Calculated properties

HSE06 ΔSCF on r²SCAN geometries gives a vacancy of Si next to interstitial H in HfSiO4 (I41/amd) (charge -3, atom: Hf with 8 O at 2.01 to 2.59 Å, 2.7 Å from the defect) (remark: such values missed their lab check, which had only other elements; the frozen core may make Hf's shifts 10 to 20% too large) a change in hafnium 4f binding energy from its perfect-crystal value of -1.73 eV. PBEsol ΔSCF on r²SCAN geometries gives the Si_Hf–F_O center in monoclinic HfO₂ (charge +1, on the O site with 3 Hf at 2.04 to 2.14 Å, atom: Hf with 6 O at 2.03 to 2.22 Å and 1 F at 2.12 Å, 2.1 Å from the defect) (remark: such values missed their lab check, which had only other elements; the frozen core may make Hf's shifts 10 to 20% too large) a change in hafnium 4f binding energy from its perfect-crystal value of 0.40 eV.